AlSeF (C2/m); rVV10; formation energy per atom -1.95 eV/atom
yttrium nickel carbide YNiC₂ (No. 38); LAK (remark: doubtful: it includes the strain energy of another functional's geometry); formation energy per atom -0.39 eV/atom
cadmium mercury zinc telluride Cd₂HgZn₃Te₆ (No. 156); optB86b-vdW (remark: doubtful: it includes the strain energy of another functional's geometry); formation energy per atom -0.32 eV/atom
sodium barium aluminum hydride NaBaAlH₆ (No. 216); RPA@r²SCAN; formation energy per atom -0.40 eV/atom
CO₂ (carbon dioxide) (No. 9); RPA@r²SCAN; formation energy per atom -0.85 eV/atom
HfNbAsP (P-6m2); HSE06 (remark: doubtful: it includes the strain energy of another functional's geometry); formation energy per atom -1.09 eV/atom
AlGeSb (No. 164); PBEsol; formation energy per atom 0.05 eV/atom
AlPSiS (No. 156); RPA@r²SCAN; formation energy per atom -0.69 eV/atom
ThTeF2 (Pmmn); PBEsol; formation energy per atom -2.99 eV/atom
potassium rubidium palladium hydride KRb₃Pd₂H₄ (No. 38); r2SCAN; formation energy per atom -0.30 eV/atom
W2Co3Cu (R-3m); AM05 (remark: doubtful: it includes the strain energy of another functional's geometry); formation energy per atom 0.09 eV/atom
Ga₂S₂Te (No. 109); WC; formation energy per atom -0.59 eV/atom
Ta-Au compound TaAu (No. 123), 3 + 3 superlattice; SCAN; formation energy per atom -0.18 eV/atom
ReB₃ (rhenium triboride) (No. 166); PBEsol; formation energy per atom -0.12 eV/atom
ordered Cs₀.₂₅Rb₀.₇₅Te (No. 6); LAK (remark: doubtful: it includes the strain energy of another functional's geometry); formation energy per atom -1.01 eV/atom
hafnium zirconium nitride Hf₂Zr₃N₄ (No. 164); WC (remark: doubtful: it includes the strain energy of another functional's geometry); formation energy per atom -1.74 eV/atom
Ba3Sr (P-6m2); LDA; formation energy per atom 0.01 eV/atom
Ni2WCu (P4/mmm); rMS-RPBEl; formation energy per atom 0.02 eV/atom
Zr4CN3 (P2/m); PBEsol; formation energy per atom -1.61 eV/atom
Pb₈SSe₃Te₄ (No. 166); r²SCAN+rVV10+SOC (remark: doubtful: it includes the strain energy of another functional's geometry); formation energy per atom -0.48 eV/atom
ScB₃N₄ (No. 115); RPA@r²SCAN; formation energy per atom -0.86 eV/atom
Tl3TaSe4 (I-43m); r2SCAN; formation energy per atom -0.71 eV/atom
molybdenum zirconium tin selenide MoZrSnSe₆ (No. 146); optB86b-vdW (remark: doubtful: it includes the strain energy of another functional's geometry); formation energy per atom -0.63 eV/atom
Ta-Ti compound Ta₂Ti₅ (No. 139); r²SCAN+D3(BJ)-ATM; formation energy per atom 0.10 eV/atom
epsilon-Cu₃Sn (No. 59); PET-OMAD-S (machine-learned potential); formation energy per atom -0.02 eV/atom; vs experiment: formation enthalpy = -32.8 kJ/mol (orthorhombic Cu3Ti type)
Sr2CaS3 (P-3m1); LDA (remark: doubtful: it includes the strain energy of another functional's geometry); formation energy per atom -2.30 eV/atom
Cu-Zn-Ga compound Cu₃ZnGa₂ (No. 123); optB88-vdW (remark: doubtful: it includes the strain energy of another functional's geometry); formation energy per atom 0.00 eV/atom
LaCo2Si (R-3m); rSCAN (remark: doubtful: it includes the strain energy of another functional's geometry); formation energy per atom -0.35 eV/atom
Ti₆TaSiC₄ (No. 187); PBEsol; formation energy per atom -0.78 eV/atom
calcium gallium silicide CaGaSi (No. 47); rVV10 (remark: doubtful: it includes the strain energy of another functional's geometry); formation energy per atom -0.41 eV/atom
HgCd₂S₂Te (No. 156); r2SCAN; formation energy per atom -0.53 eV/atom
Mg-Y-Li compound MgY₂Li (No. 99); HSE06 (remark: doubtful: it includes the strain energy of another functional's geometry); formation energy per atom 0.01 eV/atom